DFT results

We ran RPBE//rev-vdW-DF2 on the reaction CH3C(CH2)O* + O* → CH3C(CH)O* + OH* on Ru(0001) (remark: not checked against measurements) and found that its reaction energy E_rxn, non-interacting separate adsorbates is 0.14 eV.
When the reaction HfCl4 → HfCl3* + Cl* at a full inhibitor layer of pyridine (bound by pyridine → C5H4N* + ½ H2; 4.6 per nm²), less one molecule per cell, on clean Mo(110) (1.54 nm² supercell) is calculated with r²SCAN+rVV10 (remark: not checked against measurements; the inhibitors move aside, over an unknown barrier), the energy change of reaction from isolated reactants to adsorbed products is -1.04 eV.